Computed values

formula; case; method; remark; result
gaseous GaHF2; name: difluorohydridogallium; binary-encounter-Bethe (BEB) theory on G0W0 levels//ωB97X-D3(BJ); not checked against measurements; "total EI cross section (200 eV) 5.19 Å²; total EI cross section (500 eV) 3.57 Å²; total EI cross section (1000 eV) 2.35 Å²"
silicon (Si); nearest-neighbor Bi_{Si}–N_{i} pair, total spin moment of 0 μB in the +2 charge state and 1 μB in the +1 charge state; HISS; such values missed their lab check; full width at half maximum of the emission band at 0 K for electron capture at charge +2 0.08 eV
α-cristobalite SiO2(101) with 4.9 single silanols per nm²; "band of the rock of CH3 bonded to Si (mixed with the antisymmetric Si-C stretch of CH3 bonded to Si; motion of the slab's own bonds; the 3rd highest in wavenumber of 3 such; 2 modes per cell) at the reacting site before the step O-SiMe3* + ZrCp(NMe2)3 → O-Zr(C5H5)(NMe2)2* + SiMe3(NMe2) (earlier: SiMe3(NMe2) binds at O-H and loses NMe2 as HNMe2), 1.6 nm² cell"; rev-vdW-DF2; "not checked against measurements; less sure, as it couples to atoms that were held"; out-of-plane IR intensity per cell 0.2 km/mol
OH-terminated m-HfO2(001) (7.6 bridging OH nm⁻²); "C atom (in C11H24N3Zr; bonded to H and 2 C; one of 4 alike) of reacted ZrCp(NMe2)3 (turned into C11H24N3Zr (with H from the slab, on Hf and O)), adsorbate coverage of 0.95 per nm²"; PBEsol ΔSCF on r2SCAN+rVV10 geometries; "not checked against measurements; other products may be lower"; C 1s ΔBE relative to C bonded to H, 2 C and Zr in gaseous CpZr(NMe2)3 -1.26 eV
gallium nitride (GaN); nearest-neighbor Fe_{Ga}–O_{N} pair, charge +1, spin 5/2, about Cs symmetry, nucleus: Ga with 4 N at 1.94 to 1.96 Å, 3.18 Å from the atom with the most spin, mean of 2 alike; HSE06; the isotropic part lacks core polarization; "smallest-magnitude principal value of the ⁶⁹Ga hyperfine tensor 4.93 MHz; intermediate-magnitude principal value of the ⁶⁹Ga hyperfine tensor 5.63 MHz; gallium-69 hyperfine parameter along the principal axis of strongest coupling 8.80 MHz"
amorphous In-Ga-Zn oxide (In:Ga:Zn = 5:1:3); "In atom (bonded to 6 O; 3.02 Å from the defect) at interstitial H (charge +1; as a hydroxyl; nearest metals Zn at 2.6 Å, In at 2.6 Å, In at 2.7 Å, In at 2.7 Å and In at 2.8 Å)"; LAK on r2SCAN geometries; "such values missed their lab check, which had only other elements; a learned potential made the glass"; ¹¹⁵In quadrupole coupling C_Q (eQV_zz/h) 140 MHz
CH3CH2I* → C2H5* + I* on Ru(0001) precovered with 5.9 CH3/nm²; simulation cell of 1.02 nm² in the surface plane; harmonic transition-state theory on rev-vdW-DF2; this method missed its lab check on clean surfaces' barriers; "log10 of the forward rate constant in s⁻¹ at 200 °C 12.5; log10 of the forward rate constant in s⁻¹ at 300 °C 12.8; log10 of the forward rate constant in s⁻¹ at 400 °C 12.9; 300 °C reverse rate constant per site at unit coverages, log10(k/s⁻¹) -0.4"
reaction Ir(cyclo[CH2CHCHCHCHCH])(EtCp)* → Ir(EtCp)* + cyclo[CH2CHCHCHCHCH]* on Ir(100); -; harmonic transition-state theory on rev-vdW-DF2; "this method missed its lab check on barriers; an adsorbate's ring lies on the surface, and has nearly left its metal"; "log10 of the forward rate constant in s⁻¹ at 200 °C 5.1; log10 of the forward rate constant in s⁻¹ at 300 °C 6.4; log10 of the forward rate constant in s⁻¹ at 400 °C 7.4"